Simulation summary

Compound; Case; Theory; Remark; Minimum segregation energy over all sites, relative to a substitutional site in bulk Cu (negative if bound) [eV]
V segregated at the Σ3 (111)[1-10] symmetric tilt grain boundary in fcc Cu; solute concentration at the boundary of 1 atom/0.66 nm²; RPBE; the same calculation in r2SCAN missed its lab check; 0.01